{"compound": "cubic V₃CrPt₁₂", "space_group": "Im-3m, #229", "method": "PBEsol", "energy of mixing from VPt3 and CrPt3 in the Pm-3m structure [meV/atom]": -15.35, "shear modulus (Hill average) [GPa]": 125.6, "Young's modulus (Hill average) [GPa]": 326.6, "highest zone-centre vibration of the computed cell [cm⁻¹]": 220.1, "Poisson's ratio (Hill average)": 0.300, "longitudinal speed of sound in a polycrystal [km/s]": 4.907}